We ran r2SCAN+rVV10 on AsCdK4P in R3m and found that its electron density of states mass is 0.28 m_e, its effective density of conduction states at 300 K is 3.6e+18 per cm³, its distance to the next conduction band is 1.97 eV, its hole mass is 3.5 m_e, its hole density of states mass is 8.1 m_e and its effective density of valence states at 300 K is 5.8e+20 per cm³.
When Tl2ZrBr4Cl2 in C2/m is calculated with r2SCAN+rVV10, the electron density of states mass is 2.0 m_e, the effective density of conduction states at 300 K is 7.1e+19 per cm³, the distance to the next conduction band is 0.17 eV, the hole mass is 1.2 m_e, the hole density of states mass is 2.1 m_e and the effective density of valence states at 300 K is 7.5e+19 per cm³.
When Ca9CdO10 in C2/m is calculated with r2SCAN meta-GGA, the electron density of states mass is 0.50 m_e, the effective density of conduction states at 300 K is 9e+18 per cm³, the distance to the next conduction band is 0.71 eV, the hole mass is 3.6 m_e, the hole density of states mass is 10 m_e and the effective density of valence states at 300 K is 8.4e+20 per cm³.
When Cl9Cr2Cs3Li in C2/m is calculated with r2SCAN+U+rVV10, the electron density of states mass is 0.61 m_e, the effective density of conduction states at 300 K is 1.2e+19 per cm³, the distance to the next conduction band of its spin is 0.19 eV, the distance to the conduction bottom of the other spin is 2.26 eV, the hole mass is 3.3 m_e and the hole density of states mass is 3.8 m_e.
When V(BF4)2 in C2/c is calculated with r2SCAN+U, the electron density of states mass is 8.2 m_e, the effective density of conduction states at 300 K is 5.9e+20 per cm³, the distance to the next conduction band of its spin is 0.00 eV, the distance to the conduction bottom of the other spin is 0.94 eV, the hole density of states mass is 45 m_e and the effective density of valence states at 300 K is 7.6e+21 per cm³.
When MgMoF5 in P21/c is calculated with r2SCAN+U, the electron density of states mass is 3.2 m_e, the effective density of conduction states at 300 K is 1.4e+20 per cm³, the distance to the next conduction band of its spin is 0.00 eV, the distance to the conduction bottom of the other spin is 0.47 eV, the hole mass is 21 m_e and the hole density of states mass is 12 m_e.
When C6H9O9P3 in P-1 is calculated with r2SCAN+rVV10, the electron density of states mass is 4.2 m_e, the effective density of conduction states at 300 K is 2.2e+20 per cm³, the distance to the next conduction band is 0.01 eV, the hole mass is 7.2 m_e, the hole density of states mass is 11 m_e and the effective density of valence states at 300 K is 9.7e+20 per cm³.
When GaCr5Se8 in C2/m is calculated with r2SCAN meta-GGA, the electron density of states mass is 2.0 m_e, the effective density of conduction states at 300 K is 6.8e+19 per cm³, the distance to the next conduction band of its spin is 0.01 eV, the distance to the conduction bottom of the other spin is 0.52 eV, the hole mass is 1.1 m_e and the hole density of states mass is 1.6 m_e.